Relaxed structures from a DFT study of Ni on Ga's site at the Ga core of the Frank partial of vacancy type in GaAs (F-43m)

They can include metastable forms and reference structures, such as a clean host or a free molecule. Learned potentials proposed many of the starting structures, and made any amorphous part.

The host after the guest has left (308 As and 308 Ga atoms), relaxed in r2SCAN:
616
Lattice="21.3215 -21.2769 -1.8854 20.0624 21.2769 1.9412 0 0 16.0337" pbc="T T T"
Ga 23.935 -14.348 0.049
As 23.955 -11.886 0.035
Ga 26.272 -11.061 0.002
As 26.251 -8.605 0.001
Ga 21.704 -7.753 0.04
Ga 28.475 -7.612 -0.02
As 33.133 -7.607 -0.041
Ga 7.859 -6.645 0.043
As 21.725 -5.308 0.042
As 28.533 -5.182 0.01
Ga 24.027 -4.535 0.027
As 7.911 -4.176 0.029
Ga 10.276 -3.622 -0.037
Ga 3.347 -2.964 0.029
As 24.144 -2.104 0.009
Ga 26.436 -1.247 -0.026
As 3.496 -0.48 0.039
As 19.108 -18.333 0.099
Ga 21.495 -17.582 0.094
As 21.579 -15.12 0.069
Ga 16.954 -14.086 0.081
As 17.003 -11.625 0.069
Ga 19.35 -10.943 0.059
Ga 12.425 -10.4 0.08
As 19.381 -8.495 0.054
As 12.442 -7.947 0.088
Ga 14.812 -7.39 0.054
Ga 35.256 -6.293 0.058
As 14.85 -4.96 0.053
Ga 17.197 -4.33 0.057
As 35.24 -3.728 0.112
Ga 37.613 -2.856 0.067
As 17.251 -1.912 0.077
Ga 19.566 -1.176 0.056
Ga 12.704 -0.604 0.086
As 37.73 -0.352 0.053
As 30.579 0.458 0.088
Ga 30.917 -4.814 0.485
As 12.607 1.726 0.861
Ga 29.991 -1.457 1.42
Ga 31.65 -6.838 1.73
Ga 9.473 7.532 1.759
As 9.53 9.977 1.848
As 7.355 6.16 1.922
As 14.086 7.642 1.906
Ga 16.328 8.577 1.949
As 16.298 11.02 1.934
Ga 11.717 11.223 1.864
As 18.624 14.319 1.948
Ga 27.441 -14.33 2.018
As 27.43 -11.843 2.015
Ga 22.815 -11.048 2.046
Ga 29.63 -10.723 1.974
As 22.836 -8.591 2.043
As 29.667 -8.303 1.973
Ga 25.146 -7.783 2.023
As 25.154 -5.33 2.036
Ga 20.619 -4.454 2.047
Ga 27.425 -4.443 2.015
As 4.499 -3.843 2.031
Ga 6.889 -3.174 2.031
Ga 34.095 -2.623 2.045
As 20.706 -2.019 2.045
As 27.642 -2 2.004
Ga 23.019 -1.257 2.016
As 7.171 -0.661 2.017
Ga 4.811 0.308 2.017
Ga 31.943 1.093 2.046
As 22.997 1.171 2.039
Ga 25.306 1.939 2.04
As 4.967 2.807 2.005
Ga 7.375 3.591 2.006
Ga 34.567 4.061 2.047
As 25.307 4.348 2.03
As 18.538 4.519 2.033
Ga 27.652 4.915 2.035
Ga 20.826 5.298 2.021
As 34.659 6.542 2.023
As 27.724 7.35 2.015
As 20.842 7.738 1.986
Ga 30.098 7.868 2.022
Ga 23.157 8.473 1.998
As 30.119 10.323 2.005
As 23.181 10.917 1.981
Ga 25.521 11.597 1.991
Ga 18.603 11.862 1.955
As 25.556 14.045 1.978
Ga 20.966 15.098 1.963
As 21.036 17.558 1.96
As 22.675 -18.415 2.103
Ga 17.961 -17.465 2.109
As 25.103 -15.17 2.057
As 18.071 -14.993 2.086
Ga 20.431 -14.27 2.077
As 20.479 -11.81 2.063
As 13.546 -11.326 2.075
Ga 15.899 -10.709 2.074
As 15.923 -8.261 2.07
As 8.954 -7.569 2.056
Ga 18.271 -7.62 2.059
Ga 11.304 -6.964 2.062
As 18.303 -5.185 2.061
As 11.323 -4.482 2.065
Ga 13.734 -4.12 2.06
As 31.623 -3.088 2.071
As 13.71 -1.726 2.066
Ga 16.088 -1.082 2.069
As 34.178 -0.111 2.061
Ga 38.962 0.464 2.056
As 16.262 1.309 2.08
Ga 18.528 2.089 2.051
As 32.173 3.55 2.074
Ga 13.995 5.249 2.113
As 11.573 4.725 2.519
As 12.749 1.488 3.376
As 10.846 6.86 3.644
As 32.93 -7.347 3.831
Ga 12.893 8.254 3.898
As 12.892 10.684 3.906
Ga 15.122 11.761 3.937
As 15.141 14.243 3.939
As 19.972 20.874 3.95
Ga 26.275 -11.047 4.029
As 26.289 -8.58 4.03
As 12.446 -7.934 4.044
Ga 28.538 -7.604 3.994
Ga 35.182 -6.233 3.985
As 28.571 -5.18 4.009
Ga 24.024 -4.545 4.043
As 35.228 -3.682 4.005
Ga 3.347 -2.967 4.028
As 24.131 -2.11 4.027
Ga 19.57 -1.171 4.039
As 3.501 -0.484 3.998
Ga 1.163 0.39 3.997
Ga 21.867 2.012 4.042
Ga 15.046 2.103 4.016
As 8.554 2.602 4.035
Ga 3.743 3.635 3.991
As 21.918 4.446 4.032
Ga 24.225 5.183 4.048
Ga 17.431 5.342 4.035
As 31.209 6.96 4.04
Ga 33.576 7.494 4.032
As 24.27 7.614 4.003
As 17.434 7.775 3.974
Ga 26.609 8.268 3.997
Ga 19.73 8.581 3.99
As 26.638 10.702 3.991
As 19.74 11.03 3.967
Ga 29.01 11.249 4.007
Ga 22.068 11.791 3.981
As 22.111 14.248 3.97
Ga 24.465 14.961 3.983
Ga 17.456 15.129 3.951
As 17.492 17.601 3.952
Ga 19.864 18.397 3.958
As 19.114 -18.338 4.115
Ga 21.499 -17.584 4.111
As 21.582 -15.12 4.084
Ga 23.937 -14.346 4.067
Ga 16.948 -14.096 4.09
As 23.96 -11.88 4.053
As 17.001 -11.633 4.076
Ga 19.348 -10.947 4.068
Ga 12.432 -10.387 4.065
As 19.381 -8.498 4.062
Ga 21.704 -7.756 4.05
Ga 14.812 -7.369 4.081
Ga 7.851 -6.641 4.06
As 21.722 -5.31 4.051
As 14.842 -4.934 4.087
Ga 17.194 -4.328 4.067
As 7.896 -4.169 4.061
Ga 37.612 -2.839 4.055
As 17.255 -1.91 4.052
Ga 26.403 -1.236 4.074
Ga 12.708 -0.796 4.124
As 37.731 -0.34 4.066
Ga 8.245 0.103 4.141
As 30.56 0.518 4.084
Ga 35.422 0.599 4.091
As 26.417 1.145 4.057
As 19.567 1.259 4.081
As 35.641 3.106 4.07
As 28.74 4.119 4.07
As 15.171 4.496 4.075
Ga 31.12 4.511 4.091
Ga 30.578 -3.808 4.161
Ga 10.265 -3.646 4.172
Ga 11.029 3.079 4.238
Ga 29.639 -1.655 4.672
As 10.351 -1.229 4.808
Ga 28.622 1.833 4.84
Ga 9.556 7.315 5.766
As 9.59 9.865 5.792
Ga 11.633 11.397 5.838
Ga 29.715 -10.692 5.925
As 7.344 6.132 5.885
As 13.995 7.508 5.925
As 16.273 10.975 5.949
Ga 27.491 -14.324 6.032
As 27.485 -11.818 6.018
As 29.774 -8.213 5.982
Ga 25.149 -7.776 6.035
Ga 31.898 -6.819 5.964
As 25.166 -5.324 6.042
Ga 27.431 -4.41 6.028
As 4.463 -3.858 6.041
Ga 22.985 -1.264 6.032
Ga 4.664 0.329 6.028
As 22.95 1.163 6.045
Ga 25.23 1.902 6.049
As 4.95 2.811 5.994
Ga 7.375 3.588 6.008
As 25.344 4.333 6.038
Ga 27.67 5.059 6.05
Ga 20.81 5.287 6.036
As 34.65 6.533 6.043
As 27.708 7.456 6.027
As 20.855 7.73 5.991
Ga 30.101 7.892 6.038
Ga 16.246 8.511 5.968
Ga 23.166 8.475 6.004
As 30.128 10.342 6.018
As 23.183 10.916 5.988
Ga 25.527 11.577 6
Ga 18.582 11.839 5.966
As 25.555 14.031 5.99
As 18.616 14.303 5.956
Ga 20.959 15.09 5.97
As 21.034 17.554 5.962
As 22.692 -18.411 6.117
Ga 17.94 -17.485 6.115
As 25.134 -15.157 6.067
As 18.059 -15.006 6.096
Ga 20.42 -14.277 6.085
As 20.475 -11.814 6.072
As 13.532 -11.308 6.084
Ga 22.81 -11.048 6.057
Ga 15.895 -10.726 6.08
As 22.838 -8.59 6.053
As 15.923 -8.283 6.073
As 8.967 -7.575 6.064
Ga 18.268 -7.629 6.068
Ga 11.352 -7.093 6.076
As 18.297 -5.195 6.067
As 11.409 -4.666 6.079
Ga 20.611 -4.463 6.055
As 31.957 -4.298 6.094
Ga 13.745 -4.015 6.093
Ga 6.831 -3.174 6.062
Ga 34.102 -2.921 6.062
As 20.671 -2.029 6.051
As 27.625 -1.96 6.132
As 13.857 -1.573 6.13
Ga 16.206 -1.04 6.071
As 6.922 -0.645 6.079
As 34.145 -0.303 6.063
Ga 38.975 0.457 6.072
Ga 31.959 0.914 6.097
As 16.062 1.362 6.121
Ga 18.394 2.104 6.069
As 32.164 3.441 6.075
Ga 34.537 4.053 6.072
As 18.51 4.531 6.059
Ga 13.899 5.062 6.063
As 12.109 3.419 6.371
As 10.382 -1.193 7.335
Ga 28.611 1.817 7.315
As 10.703 6.854 7.821
Ga 12.809 8.23 7.891
As 12.827 10.706 7.86
Ga 15.075 11.775 7.921
As 15.082 14.269 7.89
Ga 17.423 15.129 7.937
As 17.48 17.602 7.948
Ga 26.288 -11.051 8.029
As 26.293 -8.593 8.032
Ga 28.546 -7.635 8.007
As 33.064 -7.465 7.996
Ga 35.263 -6.264 8.042
As 28.537 -5.223 8.025
As 7.911 -4.175 8.047
Ga 10.275 -3.621 7.981
Ga 3.343 -2.965 8.045
Ga 8.333 0.2 7.957
Ga 1.164 0.392 8.038
As 19.573 1.254 8.043
As 8.586 2.811 8.035
Ga 3.769 3.644 8.001
As 28.734 4.117 8.039
As 21.924 4.445 8.036
Ga 24.227 5.185 8.023
As 31.208 6.942 8.04
Ga 33.566 7.505 8.041
As 24.267 7.616 8.016
As 17.445 7.774 7.968
Ga 26.606 8.266 8.048
Ga 19.738 8.578 7.985
As 26.634 10.7 8.019
As 19.742 11.027 7.971
Ga 29.004 11.247 8.02
Ga 22.066 11.786 7.988
As 22.103 14.241 7.977
Ga 24.453 14.95 7.987
Ga 19.863 18.396 7.961
As 20 20.874 7.96
As 19.107 -18.344 8.118
Ga 21.494 -17.583 8.113
As 21.581 -15.12 8.087
Ga 23.939 -14.343 8.069
Ga 16.942 -14.1 8.099
As 23.967 -11.881 8.055
As 16.997 -11.636 8.087
Ga 19.344 -10.95 8.077
Ga 12.422 -10.399 8.099
As 19.378 -8.501 8.071
As 12.44 -7.947 8.105
Ga 21.702 -7.759 8.059
Ga 14.809 -7.391 8.071
Ga 7.858 -6.643 8.062
As 21.719 -5.314 8.058
As 14.848 -4.962 8.071
Ga 24.023 -4.55 8.053
Ga 17.195 -4.333 8.073
Ga 30.578 -3.89 8.077
As 35.284 -3.732 8.076
Ga 37.638 -2.85 8.08
As 24.077 -2.116 8.05
As 17.244 -1.916 8.087
Ga 19.555 -1.176 8.064
Ga 12.706 -0.602 8.1
As 3.496 -0.48 8.057
As 37.717 -0.352 8.073
As 30.538 0.495 8.088
Ga 35.37 0.522 8.084
As 26.39 1.151 8.058
Ga 21.871 2.011 8.053
As 35.622 3.053 8.065
Ga 10.732 4.347 8.144
As 15.117 4.508 8.101
Ga 31.121 4.485 8.065
Ga 17.389 5.344 8.068
Ga 26.327 -1.227 8.151
Ga 14.961 2.106 8.22
Ga 29.563 -1.712 8.272
As 12.605 1.728 8.872
Ga 9.47 7.555 9.781
As 7.357 6.172 9.939
As 14.077 7.662 9.896
As 9.529 10.012 9.865
As 16.284 11.033 9.931
Ga 11.679 11.321 9.896
As 18.611 14.322 9.947
Ga 27.458 -14.302 10.036
As 27.471 -11.801 10.04
Ga 29.687 -10.645 10.008
As 29.762 -8.183 10.03
Ga 25.156 -7.778 10.042
Ga 31.89 -6.802 10.015
Ga 27.427 -4.4 10.026
As 4.495 -3.842 10.048
Ga 6.887 -3.173 10.048
Ga 22.956 -1.253 10.046
As 7.172 -0.661 10.034
Ga 4.814 0.309 10.034
As 4.969 2.81 10.021
Ga 7.376 3.597 10.023
As 18.54 4.518 10.049
Ga 20.827 5.298 10.039
As 34.647 6.52 10.042
As 27.723 7.35 10.039
As 20.843 7.738 10.003
Ga 30.098 7.86 10.046
Ga 23.156 8.475 10.016
Ga 16.323 8.588 9.955
As 30.118 10.318 10.025
As 23.181 10.918 9.998
Ga 25.521 11.597 10.011
Ga 18.594 11.865 9.964
As 25.556 14.045 9.996
Ga 20.957 15.098 9.972
As 21.03 17.558 9.973
As 22.681 -18.412 10.119
Ga 17.937 -17.491 10.121
As 25.116 -15.156 10.075
As 18.06 -15.012 10.101
Ga 20.422 -14.28 10.092
As 20.476 -11.817 10.078
As 13.539 -11.334 10.09
Ga 22.814 -11.05 10.062
Ga 15.892 -10.717 10.089
As 22.843 -8.593 10.058
As 15.916 -8.268 10.085
As 8.953 -7.569 10.073
Ga 18.263 -7.626 10.074
Ga 11.302 -6.964 10.08
As 25.165 -5.326 10.053
As 18.298 -5.191 10.078
As 11.322 -4.482 10.082
Ga 20.614 -4.46 10.066
As 31.891 -4.29 10.116
Ga 13.733 -4.119 10.076
Ga 34.052 -2.948 10.079
As 20.662 -2.023 10.063
As 27.724 -1.969 10.073
As 13.709 -1.726 10.081
Ga 16.087 -1.086 10.084
As 34.077 -0.313 10.076
Ga 38.954 0.453 10.076
Ga 31.889 0.979 10.095
As 22.992 1.175 10.06
As 16.263 1.304 10.093
Ga 25.302 1.956 10.075
Ga 18.528 2.088 10.069
As 32.158 3.466 10.08
Ga 34.54 4.033 10.065
As 25.299 4.36 10.053
Ga 27.646 4.915 10.066
Ga 13.99 5.264 10.114
As 11.57 4.734 10.535
As 12.748 1.489 11.386
As 10.845 6.869 11.658
Ga 12.896 8.259 11.893
As 12.89 10.689 11.9
Ga 15.123 11.765 11.946
As 15.141 14.244 11.935
Ga 26.273 -11.053 12.046
As 26.286 -8.594 12.047
Ga 28.529 -7.614 12.039
As 33.089 -7.514 11.991
As 28.518 -5.217 12.034
Ga 3.346 -2.967 12.046
As 24.07 -2.118 12.03
As 3.502 -0.484 12.014
Ga 1.166 0.391 12.011
Ga 15.046 2.103 12.023
Ga 3.75 3.644 12.007
Ga 17.43 5.346 12.047
Ga 33.566 7.485 12.044
As 24.268 7.619 12.024
As 17.43 7.781 11.981
Ga 26.609 8.264 12.021
Ga 19.727 8.584 12.004
As 26.637 10.7 12.011
As 19.735 11.033 11.977
Ga 29.009 11.248 12.023
Ga 22.063 11.792 11.995
As 22.105 14.249 11.982
Ga 24.461 14.962 11.998
Ga 17.457 15.124 11.96
As 17.495 17.595 11.972
Ga 19.864 18.394 11.977
As 19.97 20.871 11.967
As 19.112 -18.344 12.125
Ga 21.497 -17.586 12.123
As 21.58 -15.123 12.098
Ga 23.936 -14.349 12.083
Ga 16.941 -14.104 12.101
As 23.958 -11.885 12.068
As 16.995 -11.641 12.089
Ga 19.342 -10.952 12.081
Ga 12.43 -10.391 12.079
As 19.372 -8.504 12.075
As 12.443 -7.938 12.06
Ga 21.694 -7.761 12.059
Ga 14.809 -7.372 12.096
Ga 7.849 -6.641 12.076
Ga 35.27 -6.279 12.053
As 21.72 -5.318 12.067
As 14.84 -4.936 12.103
Ga 24.023 -4.55 12.06
Ga 17.192 -4.33 12.084
As 7.895 -4.169 12.077
As 35.268 -3.75 12.082
Ga 37.626 -2.856 12.089
As 17.243 -1.912 12.074
Ga 26.335 -1.272 12.091
Ga 19.554 -1.171 12.066
Ga 12.709 -0.793 12.141
As 37.714 -0.357 12.078
As 30.561 0.469 12.119
Ga 35.364 0.508 12.073
As 26.411 1.118 12.069
As 19.564 1.26 12.1
Ga 21.863 2.013 12.064
As 8.555 2.604 12.051
As 35.617 3.044 12.069
As 28.737 4.084 12.088
As 21.915 4.448 12.052
As 15.171 4.496 12.072
Ga 31.12 4.46 12.097
Ga 24.22 5.19 12.071
As 31.207 6.924 12.055
Ga 30.577 -3.927 12.161
Ga 10.264 -3.646 12.188
Ga 8.246 0.103 12.158
Ga 29.604 -1.734 12.337
Ga 11.031 3.079 12.251
As 10.352 -1.228 12.826
Ga 28.625 1.79 12.857
Ga 9.555 7.309 13.784
As 9.59 9.855 13.829
As 7.344 6.132 13.902
As 14.001 7.49 13.918
Ga 11.686 11.271 13.904
As 27.485 -11.821 14.035
Ga 29.712 -10.681 13.96
As 29.777 -8.207 14.022
Ga 25.129 -7.776 14.04
Ga 31.956 -6.859 14.008
Ga 27.427 -4.38 14.02
As 27.681 -1.97 13.992
Ga 4.664 0.33 14.043
As 4.951 2.812 14.011
Ga 7.376 3.588 14.023
As 34.642 6.519 14.048
As 27.71 7.436 14.044
As 20.85 7.732 14.008
Ga 30.101 7.882 14.044
Ga 16.245 8.509 13.98
Ga 23.162 8.477 14.023
As 30.126 10.334 14.03
As 23.179 10.919 14.004
As 16.274 10.976 13.96
Ga 25.524 11.579 14.016
Ga 18.582 11.839 13.98
As 25.552 14.032 14.006
As 18.616 14.302 13.971
Ga 20.959 15.089 13.985
As 21.033 17.553 13.982
As 22.691 -18.411 14.131
Ga 17.954 -17.468 14.123
As 25.133 -15.158 14.083
As 18.064 -14.995 14.109
Ga 20.423 -14.272 14.099
Ga 27.491 -14.326 14.05
As 20.473 -11.812 14.086
As 13.533 -11.311 14.097
Ga 22.805 -11.048 14.069
Ga 15.895 -10.727 14.094
As 22.824 -8.591 14.061
As 15.922 -8.284 14.088
As 8.966 -7.577 14.078
Ga 18.267 -7.629 14.083
Ga 11.352 -7.094 14.092
As 25.17 -5.327 14.066
As 18.297 -5.196 14.085
As 11.409 -4.667 14.095
Ga 20.612 -4.464 14.071
Ga 13.745 -4.015 14.11
As 4.463 -3.857 14.058
Ga 6.831 -3.174 14.078
Ga 34.047 -3.03 14.113
As 20.664 -2.03 14.073
As 13.856 -1.572 14.15
Ga 22.978 -1.271 14.055
Ga 16.205 -1.036 14.094
As 6.922 -0.645 14.094
As 34.164 -0.368 14.098
Ga 38.972 0.45 14.079
Ga 31.996 0.837 14.088
As 22.952 1.159 14.062
As 16.058 1.366 14.136
Ga 25.234 1.901 14.053
Ga 18.391 2.106 14.087
As 32.156 3.393 14.099
Ga 34.524 4.035 14.062
As 25.344 4.331 14.053
As 18.506 4.534 14.074
Ga 13.904 5.046 14.065
Ga 27.677 5.034 14.068
Ga 20.806 5.289 14.054
As 31.871 -4.35 14.231
As 12.115 3.402 14.384
Ga 28.623 1.771 15.335
As 10.382 -1.194 15.352
As 10.704 6.825 15.834
Ga 12.837 8.149 15.913
As 12.889 10.599 15.894
Ga 8.332 0.198 15.973
Ga 3.769 3.643 16.017
Ga 24.228 5.181 16.039
As 31.207 6.946 16.05
Ga 33.568 7.502 16.048
As 24.267 7.613 16.032
As 17.441 7.775 15.985
Ga 19.735 8.58 16.002
As 26.633 10.698 16.032
As 19.74 11.028 15.989
Ga 29.003 11.245 16.031
Ga 15.099 11.749 15.957
Ga 22.065 11.787 16.005
As 15.128 14.245 15.958
As 22.101 14.241 15.995
Ga 24.452 14.951 16.004
Ga 17.45 15.122 15.971
As 17.487 17.596 15.983
Ga 19.866 18.397 15.986
As 20 20.874 15.972
Ga 1.163 0.394 16.052
Ga 35.42 0.585 16.056
As 26.394 1.133 16.056
As 19.574 1.255 16.06
Ga 21.873 2.01 16.065
As 8.584 2.806 16.05
As 35.637 3.094 16.061
As 28.745 4.083 16.056
As 21.923 4.445 16.053
As 15.112 4.511 16.119
Ga 31.122 4.491 16.068
Ga 17.386 5.344 16.085
Ga 26.607 8.263 16.058
Ga 14.96 2.109 16.238
Ga 10.734 4.326 16.158
